DFT results

Y2Fe3Ni (R-3m) / DFT-HSE06 / calculated band gap 0.00 eV
monoclinic AgCuCs4P2 (C2/m, No. 12) / DFT-HSE06 / calculated band gap 1.56 eV
hexagonal Mn2Ti3Ge3 (P6_3/mcm, No. 193) / DFT-r2SCAN / calculated band gap 0.00 eV
monoclinic C6H19N4O7P (P2_1, No. 4) / r2SCAN+rVV10 / calculated band gap 5.61 eV
orthorhombic FeMn (Imma, No. 74) / DFT-r2SCAN / calculated band gap 0.00 eV
Y3GeTe2 (C2/c) / r2SCAN+rVV10 / calculated band gap 0.00 eV
tetragonal Al4GaCuSe8 (P-42m, No. 111) / DFT-r2SCAN / calculated band gap 1.29 eV
trigonal V2RbAsO8 (P-3, No. 147) / DFT-HSE06 / calculated band gap 4.21 eV
A-site-ordered perovskite Mn4Cu3EuO12 / DFT-HSE06 / calculated band gap 0.00 eV
orthorhombic NiSc4Ge8 (Pmm2, No. 25) / DFT-r2SCAN / calculated band gap 0.00 eV
Na2MnCr2Se6 (C2/m) / DFT-HSE06 / calculated band gap 0.30 eV
tetragonal Sn4IrNi3Sc2 (P-4m2, No. 115) / DFT-r2SCAN / calculated band gap 0.00 eV
monoclinic InBaGe2Se6 (C2/c, No. 15) / DFT-HSE06 / calculated band gap 0.00 eV
trigonal VRuCaO6 (P-31c, No. 163) / DFT-r2SCAN / calculated band gap 1.17 eV
C18H12CoN2S2 (P21/c) / DFT-HSE06 / calculated band gap 2.05 eV
trigonal Cr5NiO9 (P-3, No. 147) / DFT-HSE06 / calculated band gap 1.72 eV
monoclinic C14H10AgN5O3S2 (P2/c, No. 13) / DFT-HSE06 / calculated band gap 2.86 eV
cubic AuLaCaGe (F-43m, No. 216) / DFT-r2SCAN / calculated band gap 0.00 eV
tetragonal TlCs4Br5 (I4, No. 79) / DFT-HSE06 / calculated band gap 4.75 eV
monoclinic IrNiS4 (P2_1/c, No. 14) / DFT-r2SCAN / calculated band gap 0.00 eV
KReCl6 (F-43m) / DFT-HSE06 / calculated band gap 0.59 eV
trigonal Rh12Zr2P7 (P-3, No. 147) / DFT-r2SCAN / calculated band gap 0.00 eV
monoclinic C4H2CsN3O4 (P2_1/c, No. 14) / DFT-HSE06 / calculated band gap 4.96 eV
cubic InFe4Ta (F-43m, No. 216) / DFT-HSE06 / calculated band gap 0.00 eV
hexagonal SnAgLa (P6_3mc, No. 186) / DFT-HSE06 / calculated band gap 0.00 eV
tetragonal Np2Na2RbO7 (I4/mmm, No. 139) / DFT-HSE06 / calculated band gap 3.01 eV
Ho3ReO7 (C2221) / DFT-r2SCAN (remark: 4f levels left out) / calculated band gap 0.58 eV
CuPtO2 (Pmmm) / DFT-HSE06 / calculated band gap 0.00 eV
monoclinic Gd4Se3S4 (C2/m, No. 12) / r2SCAN+rVV10 / calculated band gap 2.12 eV
tetragonal CuAcOS (P4/nmm, No. 129) / DFT-r2SCAN / calculated band gap 1.96 eV
monoclinic AmFr2B2O7 (C2/c, No. 15) / DFT-r2SCAN / calculated band gap 0.98 eV
Tl3Sr2PaS6 (C2/m) / DFT-HSE06 / calculated band gap 2.63 eV